Calculations on YFe (Pnma) with r2SCAN meta-GGA yield a mean Bader basin volume V_Bader of Y of 18.3 Å³ and a mean Bader basin volume V_Bader of Fe of 25.9 Å³.

With r2SCAN meta-GGA, we obtain for CaBPO5 (P3_121, no. 152) a G of 59.8 GPa, an elastic modulus (E) of 151 GPa, a Poisson ratio (ν) of 0.26, a ρ of 3.16 g/cm^3, a modulus of hydrostatic compression of 107 GPa and a Ranganathan–Ostoja-Starzewski anisotropy index of 0.33. In experiments on CaBPO5 (P3121), the density is 3.106 g/cm³ (hexagonal).

With r2SCAN+rVV10, we obtain for BaNiPuSe3 (barium nickel plutonium selenide) (Cmcm, no. 63) a size of the spin moment per nickel atom with spin-orbit interaction included of 0.71 μ_B, a size of the spin moment per plutonium atom with spin-orbit interaction included of 4.40 μ_B and a net spin moment with SOC of 3.85 μB per formula unit.

With r2SCAN+rVV10, we obtain for C16H17NO (P2_1, no. 4) a C11 of 22.4 GPa, a C12 of 5.7 GPa, a C13 of 11.0 GPa, a C22 of 25.8 GPa, a C23 of 7.0 GPa and a C33 of 21.5 GPa.